First-principles data

Crystal  Symmetry  System  Theory  Remark  Result
Ni3Si  Pm-3m  Pt in solid solution, chemical potentials bounded by the elemental phases or spontaneous vacancy formation, competing compounds not considered  RPBE on r2SCAN geometries  the same calculation in r2SCAN missed its lab check; this route is in doubt  activation energy for Ni-vacancy-mediated diffusion at equilibrium under Ni-rich conditions, referenced to the most stable site 2.32 eV; Q (V_Ni mechanism, equilibrium, Si-rich, from the most stable site) 1.75 eV
Al3Ni2  P-3m1  Y in solid solution, chemical potentials bounded by the elemental phases or spontaneous vacancy formation, competing compounds not considered  optB86b-vdW on r2SCAN geometries  the same calculation in r2SCAN missed its lab check; this route is in doubt  activation energy for Ni-vacancy-mediated diffusion at equilibrium under Ni-rich conditions, referenced to the most stable site 6.23 eV; Q (V_Al mechanism, equilibrium, Ni-rich, from the most stable site) 2.31 eV; Q (V_Ni mechanism, equilibrium, Al-rich, from the most stable site) 2.11 eV; activation energy for Al-vacancy-mediated diffusion at equilibrium under Al-rich conditions, referenced to the most stable site 3.34 eV
NiSi2  Fm-3m  dissolved Hf, rich limits set by the pure elements or spontaneous vacancies, ignoring other compounds  r²SCAN  this method missed its lab check; this route is in doubt  activation energy for Ni-vacancy-mediated diffusion at equilibrium under Ni-rich conditions, referenced to the most stable site 6.36 eV; Q (V_Ni mechanism, equilibrium, Si-rich, from the most stable site) 5.52 eV
Ni2Si  Pnma  Y in solid solution, chemical potentials bounded by the elemental phases or spontaneous vacancy formation, competing compounds not considered  optB86b-vdW on r2SCAN geometries  the same calculation in r2SCAN missed its lab check; this route is in doubt  activation energy for Ni-vacancy-mediated diffusion at equilibrium under Ni-rich conditions, referenced to the most stable site 3.80 eV; Q (V_Ni mechanism, equilibrium, Si-rich, from the most stable site) 1.37 eV